Simulation summary

monoclinic zirconium dioxide (space group P21/c, #14), Se-for-O substitution (Se(O)), substitutional on Wyckoff letter e (multiplicity 4), CN(Zr) = 3, CN(O) = 1, overall mean neighbour distance 2.21 Å
functional: DFT-HSE06
remark: a charge may not be stable; the host's gap may be too narrow
trap level E_t − E_v (2-/0): 5.26 eV
trap depth E_c − E_t (2-/0): 0.03 eV

amorphous InGaZnO_x (In/Ga/Zn molar ratio 5/1/3), O atom (bonded to 2 In and 2 Zn; 2.99 Å from the defect) at an O vacancy (charge 0; the missing O was bonded to 4 In; nearest metals In at 1.8 Å, In at 1.9 Å, In at 1.9 Å, In at 3.6 Å and In at 3.7 Å)
functional: HSE06 on r2SCAN geometries
remark: such values missed their lab check; a learned potential made the glass
C_Q (e²qQ/h) of ¹⁷O: 2.46 MHz